Q: What does r2SCAN+rVV10 give for the cesium aluminum chloride Cs₃AlCl₆ in C2/m?
A: The density is 3.09 g/cm³ and the cohesive energy is 3.54 eV/atom.

Task: estimate the DFT-PBE result for the praseodymium aluminum silicide PrAl₂Si₂ in P3̄m1.
Answer: bulk modulus 75 GPa